Cs2Ba(O2)2 in I-42d
functional: r2SCAN
volume: 22.9 Å³ per atom

CdC₆I₂ in No. 186
functional: r²SCAN+rVV10
density: 4.38 g/cm³
energy above competing phases: 11 meV/atom
cohesive energy: 5.84 eV/atom
states at Fermi level: 0.00 per eV per atom

Co₂LiGeO₅ in No. 2
functional: r²SCAN+U
density: 5.31 g/cm³
energy above competing phases: 75 meV/atom

ReNF₄ in No. 79
functional: r²SCAN+rVV10
density: 5.72 g/cm³
energy above competing phases: -2 meV/atom
cohesive energy: 4.58 eV/atom

SnAg₂BaTe₄ in No. 23
functional: HSE06
calculated band gap: 0.00 eV

Cs₃As₇ in No. 2, treated as non-magnetic
functional: r²SCAN+rVV10
density: 4.17 g/cm³
cohesive energy: 2.87 eV/atom

VTlCs₂S₄ in No. 121
functional: PBE
density: 3.97 g/cm³
energy above competing phases: 31 meV/atom
cohesive energy: 3.63 eV/atom

AlSe4S2Br3 in P-1
functional: r²SCAN+D4
volume: 32.3 Å³ per atom

FeCa₂ClF₆ in No. 123
functional: r²SCAN+U
formation energy: -3.21 eV per atom

BaLi₄S₃ in No. 121
functional: r²SCANh
volume: 21.3 Å³ per atom

Sc₅Cl₈ in No. 12
functional: r2SCAN
net magnetic moment: 0.00 μB per atom

Cu₂Ba₃LiP₃ in No. 189
functional: r²SCAN+rVV10
net magnetic moment: 0.00 μB per atom

RbCdI₃·H₂O in No. 9
functional: r²SCAN+rVV10
formation energy: -1.09 eV per atom

BiPbZnY₂ in No. 160
functional: r2SCAN
density: 8.01 g/cm³
energy above competing phases: 80 meV/atom
cohesive energy: 3.66 eV/atom
states at Fermi level: 0.40 per eV per atom

WMoF6 in R-3
functional: r²SCAN+U
largest atomic moment: 1.74 μB
magnetisation: 0.00 T
lead of parallel spins over the best other order: -12.3 meV per magnetic atom

U₂Cd₃Cl₁₂ in No. 147
functional: r²SCAN+rVV10
formation energy: -1.76 eV per atom